crystal & symmetry & theory & bulk modulus [GPa] \\
\hline
V2WFe & Fm-3m & MACE-MPA-0 (machine-learned potential) & 268 \\
ordered Mg0.5Zn0.5Te0.375Se0.625 & P1, no. 1 & PET-OMat-S+D3(BJ) (machine-learned potential) & 49 \\
Ag2SiTe3 & Cc, no. 9 & MACE-MPA-0 (machine-learned potential) & 35 \\
PtAgO2 & P2/m, no. 10 & DFT-PBEsol & 143 \\